First-principles data

compound & space group & case & theory & remark & result \\
\hline
hexagonal V4AgGaC2 & P-6m2, no. 187 & - & WC & doubtful: it includes the strain energy of another functional's geometry & ΔE_f -0.46 eV/atom \\
monoclinic Al2NP & Cm, no. 8 & (010)-oriented surface, 6.9 Å thin film & PBEsol & - & ionization potential 5.50 eV \\
triclinic Sb2SeTe2 & P-1, no. 2 & - & r²SCAN+D3(BJ) & - & lattice parameter a 4.196 Å; lattice parameter b 11.09 Å; unit-cell parameter c 11.30 Å; crystallographic density D_x 6.210 g/cm^3; mean nearest-neighbor separation 2.926 Å; average interlayer spacing 10.14 Å \\
trigonal Nb3AlC2N2 & P3m1, no. 156 & Al_Nb^× (next to 1 C and 3 N), 32-atom host supercell, chemical potentials taken from the elemental phases & r2SCAN & - & defect formation enthalpy ΔH_f -1.07 eV \\
monoclinic B3PAsSb & Cm, no. 8 & - & PBEsol & - & softest optical mode frequency at q = 0 (negative if unstable) 145.9 cm⁻¹ \\
rhombohedral Hf2MoFe3 & R-3m, no. 166 & - & r2SCAN & not the ground state & lattice parameter a 5.048 Å; unit-cell parameter c 12.55 Å \\
hexagonal BaFe2Al9 & P6/mmm, no. 191 & - & r²SCAN-L & - & DOS within ~0.4 eV of E_F 0.591 states/eV per atom \\
orthorhombic Rb2ZnGe & Cmcm, no. 63 & (010)-oriented surface, 15.7 Å thin film & vdW-DF2 & - & work function φ 1.90 eV \\
trigonal WTiSi3C5 & P3m1, no. 156 & - & r2SCAN & - & lattice parameter a 3.129 Å; unit-cell parameter c 13.46 Å \\
HT-TiPtGe & - & (001)-oriented surface, 11.2 Å thin film & r2SCAN & - & work function φ 4.40 eV \\
beta-BaZrF6 & - & (110)-oriented surface, 12.6 Å thin film & BEEF-vdW & doubtful: it includes the strain energy of another functional's geometry & E_surf 0.26 J/m2 \\
tetragonal ZrCoGe & P4/nmm, no. 129 & - & AM05 & - & DOS within ~0.4 eV of E_F 0.770 states/eV per atom \\
monoclinic MgSn4Te5 & C2/m, no. 12 & V_Te^× (site 2 of 3), 30-atom host supercell, chemical potentials taken from the elemental phases & PET-OMat-S (machine-learned potential) & - & defect formation enthalpy ΔH_f 1.92 eV \\
tetragonal CoAu8 & I4/mmm, no. 139 & (100)-oriented surface, 4.3 Å thin film & r2SCAN & not the ground state; doubtful: the reference from which the result counts may be unsound & E_surf 1.12 J/m2 \\
tetragonal CoCu4Al2 & I4mm, no. 107 & V_Cu^× (next to 4 Al, 4 Co and 4 Cu), 35-atom host supercell, chemical potentials taken from the elemental phases & MACE-MPA-0 (machine-learned potential) & - & defect formation enthalpy ΔH_f 0.76 eV \\
trigonal Cs2LiIrBr6 & P-3m1, no. 164 & (11-20)-oriented surface, 14.9 Å thin film & TASK & - & electron affinity χ 3.18 eV \\